ωB97M-V//ωB97X-D3(BJ) predicts that gaseous Hf(OMe)4(py) (name: tetramethoxo(pyridine)hafnium) has a proportion of O 2p character in the vertically ionised molecular orbital of 79 %, a proportion of H 1s character in the vertically ionised molecular orbital of 13 %, a proportion of C 2p character in the vertically ionised molecular orbital of 5 % and a √⟨r²⟩ of the orbital emptied upon vertical ionization of 2.4 Å.